Calculated properties

formula; symmetry; theory; result
Cr2Ru; I4/mmm; DFT (r2SCAN); "largest site-resolved magnetic moment 2.23 μB; magnetic polarization J 0.00 T; magnitude of the spin polarization at the Fermi level 0.00 %; FM stabilisation energy against the most favourable competing order -171 meV per magnetic atom"
In3CuP2S2; P-4m2, no. 115; Boltzmann equation in r2SCAN+rVV10; "wave-like tunneling fraction of the lattice thermal conductivity at 300 K from the Boltzmann transport equation with r2SCAN 0.92 %; κph anisotropy ratio (max/min, 300 K, r2SCAN-BTE) 1.31; minimum over directions of the lattice thermal conductivity κl at 300 K from r2SCAN Boltzmann transport 7.50 W/m-K; ⟨Γ/ω⟩ (phonon BTE, r2SCAN, 300 K) 1.30 %; average lattice thermal conductivity at 300 K (r2SCAN+rVV10) 9.07 W/m-K"